## ordered Na0.5Li0.5SnBr3 in R3, at the lattice parameters of NaLiSn2Cl6
r²SCAN results
lowest ω_opt(Γ) (< 0 if imaginary): 45.57 1/cm

## KGaSe2 in I4/mcm, at the lattice parameters of KGaPo2
PBEsol results
lowest ω_opt(Γ) (< 0 if imaginary): -40.40 1/cm

## Pt3Ge in Pm-3m, at the lattice parameters of Ni3Ge
PBEsol results
lowest ω_opt(Γ) (< 0 if imaginary): 179.4 1/cm

## AgSn2 in Fm-3m, (111) biaxial strain, ε_∥ = +1.6%, ε_⊥ = 0
HSE06 results
lowest ω_opt(Γ) (< 0 if imaginary): 73.84 1/cm

## Z phase (NbCrN), +2% axial strain in the [001] direction
r²SCAN results
lowest ω_opt(Γ) (< 0 if imaginary): 139.3 1/cm

## ordered In1.5Al0.5S3 in Cm, strained +3.6% in shear between [100] and [010]
rVV10 results
remark: doubtful: the cells may differ in a second way, such as a distortion that only some of them made, so their differences needn't come from the stated change
lowest ω_opt(Γ) (< 0 if imaginary): 19.19 1/cm

## lithium metathioborate in I-42d
vdW-DF2 results
lowest ω_opt(Γ) (< 0 if imaginary): 167.6 1/cm

## ordered In0.75Al0.25As0.75Sb0.25 in Pmm2, under 2 GPa pressure
CHGNet 0.3.0 (machine-learned potential) results
remark: doubtful: it relaxed to a cell whose proportions differ from the given one's by over 8%
lowest ω_opt(Γ) (< 0 if imaginary): -26.86 1/cm

## As2OSeS in P1
PET-MAD-S 1.6+D3(BJ) (machine-learned potential) results
lowest ω_opt(Γ) (< 0 if imaginary): 41.63 1/cm

## Ba3CdN2O in P4/mmm, at the lattice parameters of Ba3CoN2O
r²SCAN results
lowest ω_opt(Γ) (< 0 if imaginary): 55.21 1/cm

## ordered Ga0.5Al0.5BN2 in Amm2, biaxial ε_∥ = -2.25%, (001) plane
r²SCAN results
lowest ω_opt(Γ) (< 0 if imaginary): 203.1 1/cm

## BaSr2ZnSi2O8 in P-3m1, -0.75% biaxial strain in the (11-20) plane
PBEsol results
lowest ω_opt(Γ) (< 0 if imaginary): -39.88 1/cm
average ε_∞: 3.568
zero-frequency electronic refractive index (directional average): 1.889